Simulation summary

crystal & space group & system & functional & result & experiment \\
\hline
manganese dioxide (MnO2) & P42nm, no. 102 & phosphorus on the oxygen site, 1 of 24 replaced & r²SCAN & theoretical largest spacing between adjacent energy levels near the Fermi level 0.313 eV; theoretical E_gap (HOMO-LUMO) 0.000 eV & undoped MnO2 (β, P42/mnm): band gap = 0.26 eV \\
Hf3SnSe2S6 & - & neutral Se-on-S antisite (next to 2 Hf and 1 Sn) in a sheet, 36-atom cell & RPBE & E_vac − E_VBM 6.22 eV & - \\